HSE06 with spin-orbit coupling gives Li2BiTa3S6 [C2/m, #12] a HSE06+SOC band gap of 0.00 eV, a signed inversion gap at the HSE06 level (positive if normal, negative if inverted) of -0.25 eV and a topologically nontrivial band gap calculated with HSE06 of 0.00 eV.
HSE06 with spin-orbit coupling predicts that TlSbTe2 [R-3m, #166] has a HSE06+SOC band gap of 0.00 eV, a signed inversion gap at the HSE06 level (positive if normal, negative if inverted) of 0.01 eV and a topologically nontrivial band gap calculated with HSE06 of 0.00 eV.
HSE06 with spin-orbit coupling predicts that Sr2Pb [Pnma, #62] has a HSE06+SOC band gap of 0.10 eV, a signed inversion gap at the HSE06 level (positive if normal, negative if inverted) of 0.10 eV and a topologically nontrivial band gap calculated with HSE06 of 0.00 eV.
HSE06 with spin-orbit coupling predicts that Tl2Sn2Po3 [R-3m, #166] has a HSE06+SOC band gap of 0.00 eV, a signed inversion gap at the HSE06 level (positive if normal, negative if inverted) of -0.38 eV and a topologically nontrivial band gap calculated with HSE06 of 0.00 eV.
HSE06 with spin-orbit coupling predicts that ordered Sn0.5Ge0.5Se [P4/mmm, #123] has a HSE06+SOC band gap of 0.00 eV, a signed inversion gap at the HSE06 level (positive if normal, negative if inverted) of -1.19 eV and a topologically nontrivial band gap calculated with HSE06 of 0.00 eV.
HSE06 with spin-orbit coupling gives NbNiTl [F-43m, #216] a HSE06+SOC band gap of 0.17 eV, a signed inversion gap at the HSE06 level (positive if normal, negative if inverted) of -0.17 eV and a topologically nontrivial band gap calculated with HSE06 of 0.17 eV.
HSE06 with spin-orbit coupling gives Ba3SiS [Pm-3m, #221] a HSE06+SOC band gap of 0.00 eV and a signed inversion gap at the HSE06 level (positive if normal, negative if inverted) of -0.06 eV.
HSE06 with spin-orbit coupling predicts that ordered TaSe0.5S2.5 [P21/m, #11] has a HSE06+SOC band gap of 0.00 eV, a signed inversion gap at the HSE06 level (positive if normal, negative if inverted) of 0.00 eV and a topologically nontrivial band gap calculated with HSE06 of 0.00 eV.